Simulation summary

DFT-r2SCAN gives BaMgSi (P4/nmm, tetragonal) a percentage of solar radiation absorbed by an opaque slab of 56 %, a daylight transmittance of a 10 nm film of 21 %, a hyperbolic window width of 0.00 eV and an average interband dielectric loss factor ε″ over the 800–2500 nm band of 4.8.